Li2MgCdP2 (space group P-4m2) / r²SCAN / a 4.270 Å / c-axis length 6.025 Å / density ρ 3.213 g/cc / mean nearest-neighbor separation 2.603 Å